Computed values

With GGA-PBEsol, we obtain for La2Cu2PbSn (space group P-6m2) (-0.8% biaxial strain in the (0001) plane) a near-Fermi-level density of states (DOS, window half-width ≈ 0.2 eV) of 0.331 states/eV per atom, an E_strained − E_unstrained of 1.495 meV/atom and an average in-plane stress (tensile positive) of -1.221 GPa.
Calculations on Au3BiSe4 (space group I-42m, #121) with PET-OMat-S (machine-learned potential) yield a formation energy from the elements of 0.0 eV atom⁻¹.
With evGW@r²SCAN, we obtain for In4Ga2P5As (space group P3m1, #156) a computed minimum direct energy gap of 1.048 eV.
With r²SCAN, we obtain for SrAg2SeTe (space group P3m1) (-1.5% biaxial strain in the (10-10) plane) a V/N of 27 Å3/atom.
Calculations on InGa3PNSb2 (space group Pmm2, #25) (in the InGa3PNAs2 lattice) with r²SCAN yield a ⟨dNN⟩ of 2.301 Å and an average of the 4 shortest interatomic distances from the Sb site of 2.570 Å.
With DFT-LDA, we obtain for rosiaite-type PbSb2O6 an electron effective mass of 0.40 m_e.
With PET-OMAD-S (machine-learned potential), we obtain for Zr2IrRu3 (space group R-3m, #166) ((0001) plane strained biaxially by +1.5%, remaining dimensions unchanged) an E_strained − E_unstrained of 11.48 meV/atom and an average in-plane stress (tensile positive) of 7.296 GPa.
Calculations on Cr2PdTe6 (space group P-31m, #162) (at 8 GPa) with DFT-LDA yield a near-Fermi-level density of states (DOS, window half-width ≈ 0.2 eV) of 0.420 states/eV per atom, a spin polarisation near the Fermi level of 35.76 % and a largest on-site spin moment of 2.419 Bohr magnetons.